DFT results

- As4 Ga3 In5 P4 (space group R3m), V$_{P}^{0}$ defect (site 1 of 4), supercell of 48 atoms: r2SCAN+D3(BJ) calculated gap between the highest occupied and lowest unoccupied levels 0.000 eV
- Al2 O11 Sn4 (space group P-1): r2SCAN+D3(BJ) volume 12.4 Å^3/atom